Calculated properties

crystal  space group  measured  functional  computed band gap Eg [eV]
monoclinic Tl2ThSnTe4 (thallium thorium tin telluride)  P2/m, #10  -  HSE06  1.12
rhombohedral CI2Lu2  R-3m, #166  -  HSE06  1.08
mcconnellite (CrCuO2)  -  band gap 3.2 eV  HSE06  3.26
trigonal MgZn2N2 (magnesium zinc nitride)  P-3m1, #164  -  HSE06  1.45
C8H11FN6O7  Cc  -  HSE06  3.54
triclinic C42H30N2O2  P-1, #2  -  HSE06  2.65
trigonal RbNaCeF6 (rubidium sodium cerium fluoride)  P-31c, #163  -  HSE06  5.52
trigonal CsK2Br3 (cesium potassium bromide)  P-3m1, #164  -  HSE06  5.55